r2SCAN gives Ta10CuPd (space group P-1, #2) a mean nearest-neighbour (NN) distance of palladium for a coordination number of 14 of 3.015 Å.
r2SCAN gives Ta8PdPt (space group P-1, #2) a mean nearest-neighbour (NN) distance of palladium for a coordination number of 14 of 3.022 Å.